Computed values

When the transition state of the gas-phase silylation Ru(C2H5)Cp(CO)2 + SiH4 → Ru(C2H5)(SiH3)(CO)2 + CpH (via the spin-singlet route) is calculated with ωB97X-D3(BJ), the absolute frequency of the imaginary mode is 975 cm-1, the Ru–H bond length (additional bond between the reactants) is 1.71 angstrom, the Mayer bond order of the additional Ru–H bond between the two reactants is 0.42 and the net Hirshfeld charge on the first reactant moiety is 0.11 e.

When the transition state of the gas-phase reaction Hf(CH3)2Cp2 + Si(OH)(OSiH3)3 → Hf(OSi(OSiH3)3)(CH3)2Cp + CpH (singlet path; second reactant: a molecular model of a lone silanol; surface modeled: silica) is calculated with ωB97X-D3(BJ), the absolute frequency of the imaginary mode is 1239 cm-1 and the net Hirshfeld charge on the first reactant moiety is 0.08 e.

When the transition state of the gas-phase reaction Al(CH3CH(CH3)O)(CH3)2 + Si(OH)2(OSiH3)2 → Al(OSi(OH)(OSiH3)2)(CH3CH(CH3)O)(CH3) + CH4 (singlet path; second reactant: a molecular model of a geminal silanol; surface modeled: silica) is calculated with ωB97X-D3(BJ), the absolute frequency of the imaginary mode is 1266 cm-1, the Al–H bond length (additional bond between the reactants) is 1.80 angstrom, the Mayer bond order of the additional Al–H bond between the two reactants is 0.15 and the net Hirshfeld charge on the first reactant moiety is 0.06 e.

We ran ωB97X-D3(BJ) on the transition state for the gas-phase ligand-exchange reaction Si(OCH3)4 + SiH2Cl2 → SiCl(OCH3)3 + SiH2ClOCH3 (via the spin-singlet route) and found that its absolute frequency of the imaginary mode is 67 cm-1 and its net Hirshfeld charge on the first reactant moiety is 0.07 e.

When the transition state of the gas-phase oxidative addition Rh(C2H4)2(acac) + SiH4 → RhH(C2H4)2(SiH3)(acac) (singlet path; acac: acetylacetonate) is calculated with ωB97X-D3(BJ), the absolute frequency of the imaginary mode is 54 cm-1 and the net Hirshfeld charge on the first reactant moiety is 0.08 e.

We ran ωB97X-D3(BJ) on the transition state of the gas-phase reaction MoCp2 + HOSiH2OSiH2OH → MoH(OSiH2OSiH2OH)Cp2 (singlet path; second reactant: a molecular model of a pair of neighbouring silanols; surface modeled: silica) and found that its absolute frequency of the imaginary mode is 1328 cm-1 and its net Hirshfeld charge on the first reactant moiety is 0.28 e.

We ran ωB97X-D3(BJ) on the transition-state structure for vapor-phase formation of Mo(OSiH2OSiH2OSiH2OSiH2Cl)Cl4 from MoCl5 and cyclo-(OSiH2OSiH2OSiH2OSiH2) (doublet path; second reactant: a molecular model of a siloxane ring of four Si; surface modeled: silica) and found that its absolute frequency of the imaginary mode is 154 cm-1, its net Hirshfeld charge on the first reactant moiety is 0.11 e and its sum of atomic spin populations over the first reactant is 0.99.

When the transition state of the gas-phase reaction Hf(CH3)2Cp2 + SiH3OH → Hf(OSiH3)(CH3)Cp2 + CH4 (singlet path; second reactant: a molecular model of a lone silanol, in its smallest model; surface modeled: silica) is calculated with ωB97X-D3(BJ), the absolute frequency of the imaginary mode is 476 cm-1, the Hf–H bond length (additional bond between the reactants) is 2.22 angstrom, the Mayer bond order of the additional Hf–H bond between the two reactants is 0.13 and the net Hirshfeld charge on the first reactant moiety is 0.04 e.

When the transition state of the gas-phase ligand exchange WCl5 + SiH2Cl2 → WHCl4 + SiHCl3 (doublet path) is calculated with ωB97X-D3(BJ), the absolute frequency of the imaginary mode is 92 cm-1, the W–Si bond length (additional bond between the reactants) is 3.14 angstrom, the Mayer bond order of the additional W–Si bond between the two reactants is 0.15, the net Hirshfeld charge on the first reactant moiety is 0.03 e and the sum of atomic spin populations over the first reactant is 1.00.

We ran ωB97X-D3(BJ) on the transition state of the gas-phase oxygen transfer MoOCl3 + CO → MoCl3 + CO2 (quartet path) and found that its absolute frequency of the imaginary mode is 362 cm-1, its Mo–C bond length (additional bond between the reactants) is 2.28 angstrom, its Mayer bond order of the additional Mo–C bond between the two reactants is 0.31, its net Hirshfeld charge on the first reactant moiety is -0.19 e and its sum of atomic spin populations over the first reactant is 2.73.

When the TaCl5 + N2H4 → Ta(NH2NH)Cl4 + HCl protolysis transition state in the gas phase (step 1 of 2 on the singlet surface) is calculated with ωB97X-D3(BJ), the absolute frequency of the imaginary mode is 43 cm-1, the Cl–H bond length (additional bond between the reactants) is 1.99 angstrom, the Mayer bond order of the additional Cl–H bond between the two reactants is 0.24 and the net Hirshfeld charge on the first reactant moiety is -0.37 e.

We ran ωB97X-D3(BJ) on the transition state of the gas-phase oxidative addition Ir(C2H4)(acac) + H2O → IrH(C2H4)(acac)(OH) (singlet path; acac: acetylacetonate) and found that its absolute frequency of the imaginary mode is 1112 cm-1 and its net Hirshfeld charge on the first reactant moiety is 0.07 e.

When the transition state of the gas-phase silylation Ru(Me-amd)2(CO)2 + SiH4 → Ru(Me-amd)(SiH3)(CO)2 + HMe-amd (singlet path; HMe-amd: N,N'-dimethylacetamidine, Me-amd: N,N'-dimethylacetamidinate) is calculated with ωB97X-D3(BJ), the absolute frequency of the imaginary mode is 109 cm-1, the Ru–H bond length (additional bond between the reactants) is 1.68 angstrom, the Mayer bond order of the additional Ru–H bond between the two reactants is 0.40 and the net Hirshfeld charge on the first reactant moiety is 0.04 e.

When the transition state of the gas-phase ligand exchange Ru(C2H5)Cp(CO)2 + Al(CH3)3 → Ru(CH3)Cp(CO)2 + Al(C2H5)(CH3)2 (singlet path, step 2 of 2) is calculated with ωB97X-D3(BJ), the absolute frequency of the imaginary mode is 34 cm-1, the Ru–Al bond length (additional bond between the reactants) is 2.62 angstrom, the Mayer bond order of the additional Ru–Al bond between the two reactants is 0.27 and the net Hirshfeld charge on the first reactant moiety is 0.12 e.

We ran ωB97X-D3(BJ) on the activated complex in the gas-phase addition reaction between WOF4 and SiH4 that gives W(SiH3)(OH)F4 (via the spin-singlet route) and found that its absolute frequency of the imaginary mode is 1415 cm-1, its W–H bond length (additional bond between the reactants) is 1.91 angstrom, its Mayer bond order of the additional W–H bond between the two reactants is 0.21 and its net Hirshfeld charge on the first reactant moiety is -0.16 e.

When the transition state for the oxidative addition reaction Mo(CO)5 + CH3CH2I → Mo(C2H5)I(CO)5 in the gas phase (via the spin-singlet route) is calculated with ωB97X-D3(BJ), the absolute frequency of the imaginary mode is 397 cm-1 and the net Hirshfeld charge on the first reactant moiety is -0.05 e.

We ran ωB97X-D3(BJ) on the transition state for the gas-phase ligand-exchange reaction Ni(CH2CHCH2)2 + Si2H6 → NiH(CH2CHCH2) + CH2CHCH2SiH2SiH3 (via the spin-singlet route) and found that its absolute frequency of the imaginary mode is 135 cm-1, its Ni–Si bond length (additional bond between the reactants) is 2.34 angstrom, its Mayer bond order of the additional Ni–Si bond between the two reactants is 0.43 and its net Hirshfeld charge on the first reactant moiety is 0.12 e.

We ran ωB97X-D3(BJ) on the transition state of the gas-phase ligand exchange Ru(C2H5)Cp(CO)2 + AlCl3 → Ru(C2H5)Cl(CO)2 + AlCpCl2 (step 1 of 2 on the singlet surface) and found that its absolute frequency of the imaginary mode is 51 cm-1 and its net Hirshfeld charge on the first reactant moiety is 0.31 e.

When the activated complex in the gas-phase addition reaction between MoO2Br2 and HCHO that gives Mo(HCOO)(OH)Br2 (step 2 of 2 on the singlet surface) is calculated with ωB97X-D3(BJ), the absolute frequency of the imaginary mode is 1697 cm-1, the Mo–C bond length (additional bond between the reactants) is 2.37 angstrom, the Mayer bond order of the additional Mo–C bond between the two reactants is 0.20, the Mo–O bond length (additional bond between the reactants) is 1.98 angstrom, the Mayer bond order of the additional Mo–O bond between the two reactants is 0.87 and the net Hirshfeld charge on the first reactant moiety is 0.00 e.

We ran ωB97X-D3(BJ) on the activated complex in the gas-phase addition reaction between RuOF4 and H2 that gives RuH(OH)F4 (via the spin-singlet route) (remark: spin-contaminated) and found that its absolute frequency of the imaginary mode is 1674 cm-1, its Ru–H bond length (additional bond between the reactants) is 1.82 angstrom, its Mayer bond order of the additional Ru–H bond between the two reactants is 0.23, its net Hirshfeld charge on the first reactant moiety is -0.19 e and its magnitude of the net spin population on the first reactant's atoms is 0.00.

We ran ωB97X-D3(BJ) on the NbF5 + HCl → NbClF4 + HF protolysis transition state in the gas phase (via the spin-singlet route) and found that its absolute frequency of the imaginary mode is 638 cm-1 and its net Hirshfeld charge on the first reactant moiety is -0.01 e.

When the transition state of the gas-phase ligand exchange Rh(C2H4)2Cp + Al(CH3)3 → Rh(C2H4)2(CH3) + Al(CH3)2Cp (step 1 of 2 on the singlet surface) is calculated with ωB97X-D3(BJ), the absolute frequency of the imaginary mode is 121 cm-1 and the net Hirshfeld charge on the first reactant moiety is 0.25 e.

When the MoOCl4 + HI → MoOCl3I + HCl protolysis transition state in the gas phase (via the spin-singlet route) is calculated with ωB97X-D3(BJ), the absolute frequency of the imaginary mode is 362 cm-1 and the net Hirshfeld charge on the first reactant moiety is -0.12 e.

We ran ωB97X-D3(BJ) on the transition state for the gas-phase ligand-exchange reaction Rh(CH2CHCH2)3 + BH3 → RhH(CH2CHCH2)2 + BH2CH2CHCH2 (step 2 of 2 on the singlet surface) and found that its absolute frequency of the imaginary mode is 94 cm-1 and its net Hirshfeld charge on the first reactant moiety is 0.03 e.